DFT results

| compound | symmetry | case | theory | remark | result |
|---|---|---|---|---|---|
| indium(III) phosphide | F-43m, no. 216 | Be_In at the (111) CTB, rotational twin, q = -1, referenced to the corresponding bulk site on the polar fault's low-energy side | PBEsol on rescaled r²SCAN geometries (VASP) | not checked against measurements; uncertain by about 0.005 eV from the potential step across the fault | relative energy of the site in a hexagonally stacked layer 1.3 Å from the fault centre towards the anion-terminated face 0.038 eV; site energy at 2.1 Å from the fault center toward the cation face (cubic stacking) 0.014 eV; site energy at 4.7 Å from the fault center toward the anion face (cubic stacking) 0.002 eV |
| gallium(III) arsenide | F-43m, no. 216 | germanium on an arsenic site at an antiphase domain boundary lying on (110), laterally shifted from the ideal geometry, q = -1, referenced to the corresponding bulk site | r²SCAN (VASP) | not checked against measurements | relative energy of the site adjacent to 1 As and 3 Ga atoms at a distance of 1.1 Å from the middle of the fault -0.349 eV; segregation energy at a site with 4 gallium neighbours, 3.0 Å from the fault centre 0.050 eV; segregation energy at a site with 4 gallium neighbours, 5.0 Å from the fault centre -0.014 eV; segregation energy at a site with 4 gallium neighbours, 7.0 Å from the fault centre 0.024 eV |
| aluminum antimonide | F-43m, no. 216 | substitutional Ti on the Al site at the (111) intrinsic stacking fault, +1 charge state, referenced to the corresponding bulk site on the energetically favored side of the polar fault | HSE06 on r²SCAN geometries (VASP) | not checked against measurements; uncertain by about 0.005 eV from the potential step across the fault | E_site at d = 0.5 Å from the fault center (cation-face side, hexagonal layer) -0.044 eV; relative energy of the site in a hexagonally stacked layer 3.1 Å from the fault centre towards the anion-terminated face -0.038 eV |
| SiC | P63mc | Sn on Si's site at the stacking fault (4,1) on (0001), 4H polytype, Zhdanov numbers counted towards the Si face, charge 0, relative to its hexagonal site in the bulk | PBEsol on rescaled r²SCAN geometries (VASP) | not checked against measurements | site energy at 0.3 Å from the fault center toward the cation face (cubic stacking) 0.041 eV; site energy at 2.2 Å from the fault center toward the anion face (cubic stacking) 0.039 eV; E_site at d = 2.8 Å from the fault center (cation-face side, hexagonal layer) -0.001 eV |
| gallium(III) phosphide | F-43m, no. 216 | Zr_Ga at the (111) CTB, rotational twin, q = +1, referenced to the corresponding bulk site on the polar fault's low-energy side | r²SCAN (VASP) | not checked against measurements; uncertain by about 0.005 eV from the potential step across the fault | relative energy of the site in a hexagonally stacked layer 1.2 Å from the fault centre towards the anion-terminated face -0.068 eV; site energy at 2.0 Å from the fault center toward the cation face (cubic stacking) -0.081 eV; site energy at 4.3 Å from the fault center toward the anion face (cubic stacking) -0.007 eV; site energy at 5.1 Å from the fault center toward the cation face (cubic stacking) 0.006 eV; site energy at 7.5 Å from the fault center toward the anion face (cubic stacking) 0.000 eV |
| Au | Fm-3m | Ca on Au's site at the intrinsic stacking fault on (111), relative to its site in the bulk | PBEsol on rescaled r²SCAN geometries (VASP) | not checked against measurements | segregation energy in a hexagonally stacked layer 1.2 Å from the fault centre -0.039 eV; site energy ΔE in a cubic (ABC) stacking environment, 3.6 Å from the central plane of the planar defect -0.021 eV |
| ruthenium metal | Fm-3m, no. 225 | substitutional Te on the Ru site at the (111) intrinsic stacking fault, referenced to the corresponding site in the bulk crystal | PBEsol on rescaled r²SCAN geometries (VASP) | not checked against measurements; the reference site may not be converged | segregation energy in a hexagonally stacked layer 1.1 Å from the fault centre 0.810 eV; site energy ΔE in a cubic (ABC) stacking environment, 3.2 Å from the central plane of the planar defect 0.278 eV; site energy ΔE in a cubic (ABC) stacking environment, 5.4 Å from the central plane of the planar defect -0.027 eV |
| germanium | Fd-3m, no. 227 | Ge-site Zr at the (111) ESF, charge q = 0, vs. the same site in the bulk crystal | HSE06 on r²SCAN geometries (VASP) | not checked against measurements; a lower structure may be missing | site energy ΔE in a cubic (ABC) stacking environment, 1.2 Å from the central plane of the planar defect -0.463 eV; segregation energy in a hexagonally stacked layer 2.0 Å from the fault centre -0.094 eV |
| silicon | P6_3/mmc, no. 194 | Tl substituting for Si at the I3-type (T2) stacking fault on the (0001) plane, charge q = -1, vs. the same site in the bulk crystal | HSE06 on r²SCAN geometries (VASP) | not checked against measurements | segregation energy in a hexagonally stacked layer 1.2 Å from the fault centre 0.015 eV; site energy ΔE in a cubic (ABC) stacking environment, 2.0 Å from the central plane of the planar defect 0.076 eV |
| indium(III) arsenide | F-43m, no. 216 | substitutional Se on the As site at the (111) intrinsic stacking fault, +1 charge state, referenced to the corresponding bulk site on the energetically favored side of the polar fault | PBEsol on rescaled r²SCAN geometries (VASP) | not checked against measurements; uncertain by about 0.005 eV from the potential step across the fault | relative energy of the site in a hexagonally stacked layer 0.4 Å from the fault centre towards the anion-terminated face 0.000 eV; E_site at d = 3.1 Å from the fault center (cation-face side, hexagonal layer) -0.007 eV |
| copper | Fm-3m, no. 225 | tin impurity atom on the (111) facet, close-packed B step (triangular riser) of the non-reconstructed (332) vicinal face, 11.7 Å terrace width, Sn line density 1 per 7.6 Å of step, reference state: Sn dopant in a topmost-layer Cu site midway across the terrace | r²SCAN+rVV10 on rescaled PBEsol geometries | not checked against measurements; sensitive to the k-mesh | site energy E_site of an impurity substituting for a host Cu atom in the step-edge row -0.25 eV; site energy E_site of an impurity substituting for an outermost-layer Cu atom at the bottom of the step 0.93 eV; energy of the adatom site at the step, with the extra Cu atom at its bulk chemical potential 0.09 eV; terrace adatom site energy E_site (bulk reference for the extra host Cu atom) 0.79 eV |
| aluminum | Fm-3m, no. 225 | Ga_Al at the (111) CTB, referenced to the corresponding site in the bulk crystal | r²SCAN (VASP) | not checked against measurements | segregation energy in a hexagonally stacked layer 0.0 Å from the fault centre -0.036 eV; site energy ΔE in a cubic (ABC) stacking environment, 2.3 Å from the central plane of the planar defect 0.004 eV; site energy ΔE in a cubic (ABC) stacking environment, 4.6 Å from the central plane of the planar defect -0.007 eV; site energy ΔE in a cubic (ABC) stacking environment, 6.9 Å from the central plane of the planar defect -0.006 eV |